DFT results

compound	case	theory	remark	result
rock salt AlN with Ca on 8.33% of the cation sites and V on 4.17% of the cation sites	stress-free, one quasi-random Al42Ca4V2N48 cell	DFT (r2SCAN)	the same calculation in r2SCAN+rVV10 missed its lab check	energy relative to the wurtzite phase 376.8 meV per formula unit
diamond cubic Si	Fe_{Si} center, total spin moment of 4 μB in the 0 charge state and 5 μB in the -1 charge state	HSE06 + one-dimensional multiphonon theory	the spin is unsure; the carrier changes its orbital on the way; from an extrapolated curve; other routes probably dominate; such values missed their lab check badly, and real capture can be far faster	direct multiphonon hole capture cross-section at 300 K, charge state -1 8.7e-17 cm²; direct multiphonon hole capture cross-section at 150 K, charge state -1 3.9e-18 cm²; direct multiphonon hole capture cross-section at 450 K, charge state -1 5.5e-16 cm²; hole capture coefficient Cp at 300 K by direct multiphonon capture, initial charge state -1 1.4e-09 cm³/s; Ea of the hole-capture cross-section σp(T) around 300 K (initial charge state q = -1) 0.12 eV
an adatom of Pd on free-standing monolayer InSe	-	r²SCAN+rVV10	not checked against measurements	binding energy of the free neutral atom to the sheet (positive if bound) 3.15 eV
Si_C defect near the polar-face SiO₂/4H-SiC interface	0.4 Å into the 4H-SiC from interface 2, the C face, (000-1), of 4H-SiC against SiO2, at a site bonded to 4 Si, Fermi level at the VBM of 4H-SiC, against Si and graphite	HISS	one site in one model; not checked against measurements	E^f (q = +1) 2.93 eV; E^f (q = 0) 3.41 eV; E^f (q = -1) 8.59 eV
dissociation of adsorbed C₂H₅ into C₂H₄* and H* on Al-terminated RuAl(100)	-	RPBE//rev-vdW-DF2	-	activation energy from the adsorbed reactant 1.26 eV
oxidative attack of H₂O₂ together with HF on the Si–Si bond of the silicon model cluster Si(SiH₃)F₂-SiH₃ in water	microsolvated by 3 additional waters, 1 M etchant with its components preassociated, oxidation via a stepwise route	LC-ωPBE-D3(BJ)/SMD//B3LYP-D4	this method missed its lab check	G(reactant complex) − G(separated reactants) at 25 °C 27.4 kJ mol⁻¹; ΔG(INT) vs. separated reactants (adduct, 25 °C) 40.5 kJ mol⁻¹; free energy of the second transition state (Si–O bond forming, Si–Si and O–O bonds breaking, hydrogen transfer) with respect to the isolated reactants at 25 °C 83.8 kJ mol⁻¹; free energy of the product complex with respect to the isolated reactants at 25 °C -528.5 kJ mol⁻¹
free-standing (110) slab of tetragonal (P42/nmc) ZrO₂ with 6 cation layers	indexed with a = 3.6 Å, b = 3.6 Å, c = 5.2 Å, coverage of 3 H₂O per 26 Å² on each surface	HSE06 on r²SCAN+rVV10 geometries	this method missed its lab check; some molecules are loosely bound and turn easily; sensitive to the arrangement of H; the k-mesh can miss a band edge	ionisation potential from the bulk valence band maximum averaged over the two faces 6.92 eV
α-cristobalite SiO₂(101) slab with single (Q3) silanols at a coverage of 4.9 nm⁻²	Cl atom (in Cl4W; bonded to W; Cl-W 2.25 Å; one of 2 alike) of the adsorbed product of the step O-H* + WCl5 → O-WCl4* + HCl, at a coverage of 0.61/nm²	PBEsol ΔSCF on r²SCAN+rVV10 geometries	its lab check passed, but had no case like this; the product may have lower forms; less sure, as electrons probably drifted into a level that the hole pulls down	BE(Cl 2p3/2) relative to E_vac of the surface prior to adsorption (single-line experimental calibration) 205.59 eV